Simulation summary

With r²SCAN+rVV10, we obtain for alpha-Cs2CdI4 (space group P21/m) a B/G of 2.55, a longitudinal elastic wave velocity (v_l) of 1.89 km/s, a shear sound velocity of 0.96 km/s, an average sound speed v_avg of 1.08 km/s, a Debye temperature of 89 K and a minimal lattice thermal conductivity (k_min) of 0.16 W/m·K.